Simulation summary

Formula & Case & Functional & Remark & E_B(Y 3d5/2) − E_B(substrate Y 3d5/2) [eV] & Y 3d5/2 BE shift from the substrate line (initial-state part only) [eV] & Screening component of the substrate-referenced yttrium 3d5/2 binding-energy shift [eV] \\
\hline
hydroxylated bixbyite Y2O3(111), with 3.1 bridging OH per nm² & surface Y atom (bonded to 5 O, and to S of the adsorbate; 1.5 Å below the adsorbate-free surface's top heavy atom) beside reacted EtSH (split into C2H5S (on Y) and H (on O)), coverage 0.52 per nm² & r2SCAN ΔSCF on r2SCAN+rVV10 geometries & its lab check passed, but had no case like this; other products may be lower; less sure for a transition metal in a compound & 0.31 & 0.41 & -0.10 \\